Simulation summary

Crystal	Space group	System	Method	Remark	Result
trigonal Nb₂N	P-31m	interstitial Si diffusion	optB86b-vdW on r2SCAN geometries	not checked against measurements; a lower, disordered structure isn't counted	Em in the (001) plane 2.11 eV; barrier to long-range 3D migration 2.90 eV; highest saddle-point energy along the Si diffusion path relative to bulk Si 5.35 eV; energy cost of the true interstitial over the most stable form, where it replaces a host atom on its site 0.42 eV; interstitial migration energy Em along a path that never takes a substitutional site 1.70 eV
wurtzite AlN	P63mc	Cr migration by the interstitial mechanism, path: the lowest for long-range travel within one plane, charge +3	r²SCAN	not checked against measurements	activation barrier for hopping 2.45 eV